{"compound": "Ru(0001) with one hcp-bound O atom per four top-layer Ru atoms (2×2 periodicity)", "system": "Pt atom (bonded to 5 C, and to O of the surface) of intact adsorbed Pt(MeCp)Me3, 0.99 nm⁻² coverage", "method": "PBEsol ΔSCF on r2SCAN+rVV10 geometries", "remark": "its lab check passed, but had no case like this; partly dissociated, with a bond stretched by over 18%; its calibration, in a metal, may not carry over; less sure for a transition metal in a compound", "Pt 4f7/2 core-level binding energy relative to E_F (calibrated against one experimental peak) [eV]": 72.77}
{"compound": "bare Si(100) in the p(2×2) buckled-dimer reconstruction", "system": "Pt atom (bonded to 4 C, and to Si of the surface) of intact adsorbed Pt(MeCp)Me3, 0.85 nm⁻² coverage", "method": "PBEsol ΔSCF on r2SCAN+rVV10 geometries", "remark": "its lab check passed, but had no case like this; partly dissociated, with a bond stretched by over 18%; its calibration, in a metal, may not carry over; at best metastable, as a reacted form is lower; less sure, as electrons probably drifted into a level that the hole pulls down; less sure for a transition metal in a compound", "BE(Pt 4f7/2) relative to E_vac of the surface prior to adsorption (single-line experimental calibration) [eV]": 78.15}
{"compound": "clean Mo(110)", "system": "Pt atom (in C8H13Pt; bonded to 3 C, and to 3 Mo of the surface) of the adsorbed product of the step Pt(MeCp)Me3 → Pt(MeCp)Me2* + Me*, 0.89 nm⁻² coverage", "method": "RPBE ΔSCF on r2SCAN+rVV10 geometries", "remark": "its lab check passed, but had no case like this; its calibration, in a metal, may not carry over; the product may have lower forms; less sure for a transition metal in a compound", "Pt 4f7/2 core-level binding energy relative to E_F (calibrated against one experimental peak) [eV]": 72.09}
{"compound": "bare Ir(111)", "system": "Pt atom (in C8H13Pt; bonded to 4 C, and to 3 Ir of the surface) of the adsorbed product of the step Pt(MeCp)Me3 → Pt(MeCp)Me2* + Me*, coverage 0.98 per nm²", "method": "RPBE ΔSCF on r2SCAN+rVV10 geometries", "remark": "its lab check passed, but had no case like this; its calibration, in a metal, may not carry over; the product may have lower forms; less sure for a transition metal in a compound", "Pt 4f7/2 core-level binding energy relative to E_F (calibrated against one experimental peak) [eV]": 71.99}
{"compound": "clean W(110)", "system": "Pt atom (in C8H13Pt; bonded to 4 C, and to 4 W of the surface) of reacted Pt(MeCp)Me3 (split into C8H13Pt (on W) and CH3 (on W)), 0.88 nm⁻² coverage", "method": "RPBE ΔSCF on r2SCAN+rVV10 geometries", "remark": "its lab check passed, but had no case like this; its calibration, in a metal, may not carry over; other products may be lower; less sure for a transition metal in a compound", "Pt 4f7/2 core-level binding energy relative to E_F (calibrated against one experimental peak) [eV]": 72.45}